We ran LDA on rutile TiO2 with 1 Ti replaced by Mg and 1 oxygen vacancy in a supercell of 16 formula units (lowest arrangement found, stress-free, space group Cm, the ideal rutile cell's axes a ≤ b, single domain at 0 K and fixed strain) (remark: the same calculation in r2SCAN+rVV10 missed its lab check; undoped rutile TiO2 comes out much too soft) and found that its mean static relative permittivity is 183, its a-axis static dielectric constant is 132, its zero-frequency dielectric constant for E ∥ b is 132 and its static dielectric constant along c is 284.